Simulation summary

CaAu2BiSb [P21/m]
functional: r2SCAN+rVV10
real part of the relative permittivity at 633 nm: 3.5
imaginary part of the dielectric function at 633 nm: 22